Simulation summary

[r2SCAN+U, with HSE06's ε∞] corundum-type V2O3 [R-3c]: static εr = 13.9
[r2SCAN+U] triclinic V2Zn2CuO8 [P-1]: ρ = 4.46 g/cm³, energy above the convex hull of competing phases = 0 meV per atom
[DFT (r2SCAN)] CaPtSn [Pnma]: volume per atom = 22.4 A^3/atom
[DFT (r2SCAN)] tetragonal Cu2YGe2 [I4/mmm]: frequency of the highest optical mode at q = 0 neglecting LO–TO splitting = 262 cm⁻¹, min. optical phonon freq. = 65 cm⁻¹, Y vibrational wavenumber (in phase with its own images) = 120.5 cm⁻¹
[r2SCAN+DMFT at 600 K with a fixed double counting, paramagnetic, with an assumed rate for phonons] monoclinic PtMnSb6 [C2/m]: paramagnetic ρ_DMFT(600 K) = 351 micro-ohm cm
[hybrid DFT (HSE06)] orthorhombic perovskite RhNdO3: ρ = 8.15 g/cm³, energy above the convex hull of competing phases = -97 meV per atom
[perturbation theory (r2SCAN)] tetragonal SnZn2GeP4 [I-4]: electronic dielectric constant supplied to AMSET = 10.5
[Boltzmann equation in PET-MAD, on a structure that the potential relaxed and DFT didn't] triclinic copper(II) orthovanadate (Cu3V2O8) [P-1], temperature: 300: average phonon thermal conductivity at 300 K from Boltzmann transport with an ML potential = 1.77 W/m·K, κph at 300 K along the most thermally conductive direction, from the BTE using a machine learning potential (MLP) = 2.44 W/m·K, lowest directional lattice thermal conductivity at 300 K from the Boltzmann transport equation with a machine-learning interatomic potential = 1.08 W/m·K, lattice thermal conductivity anisotropy ratio κ_max/κ_min at 300 K (BTE, machine-learned potential) = 2.26, κL,avg (300 K, isotopically pure, BTE, MLIP) = 1.78 W/m·K, average phonon linewidth-to-frequency ratio at 300 K from the Boltzmann transport equation with a machine-learned interatomic potential = 7.78 %